Calculated properties

Compound & Symmetry & Case & Functional & Remark & Eem^vert (e⁻ capture, initial q = +1) [eV] & Vertical electron photoionization energy of the defect in charge state 0 [eV] \\
\hline
monoclinic HfO2 & P21/c & La on Hf's site next to a vacancy of O, on the O site with 3 Hf neighbours at a mean 2.08 Å, net spin 0 μB at charge +1 and 1 μB at charge 0 & HSE & such energies were too low in their lab check & 0.49 & 2.98 \\